Simulation summary

According to r²SCAN, La2O2Se in P-3m1, trigonal has an electron DOS mass m_de of 1.7 m_e, an effective density of states for electrons at T = 300 K of 5.6e+19 per cm³, an energy of the next conduction band above the lowest one of 1.26 eV, a hole effective mass m_p* of 1.2 m_e, a m_h* (DOS) of 2.5 m_e and an effective density of states in the valence band at 300 K of 1e+20 per cm³. At the r2SCAN+rVV10 level, UFr2O2S2 in C2/m, monoclinic shows an electron DOS mass m_de of 22 m_e, an effective density of states for electrons at T = 300 K of 2.6e+21 per cm³, an energy of the next conduction band above the lowest one of 0.00 eV, a hole effective mass m_p* of 3.0 m_e, a m_h* (DOS) of 4.9 m_e and an effective density of states in the valence band at 300 K of 2.7e+20 per cm³. According to r²SCAN, Bi2TbO4Cl in P4/mmm, tetragonal has an electron DOS mass m_de of 0.30 m_e, an effective density of states for electrons at T = 300 K of 4.1e+18 per cm³, an energy of the next conduction band above the lowest one of 2.29 eV, a hole effective mass m_p* of 1.1 m_e, a m_h* (DOS) of 2.1 m_e and an effective density of states in the valence band at 300 K of 7.4e+19 per cm³. According to r2SCAN+rVV10, Ba3YInS6 in R-3c has an electron DOS mass m_de of 0.71 m_e, an effective density of states for electrons at T = 300 K of 1.5e+19 per cm³, an energy of the next conduction band above the lowest one of 0.19 eV, a hole effective mass m_p* of 1.7 m_e, a m_h* (DOS) of 4.5 m_e and an effective density of states in the valence band at 300 K of 2.4e+20 per cm³.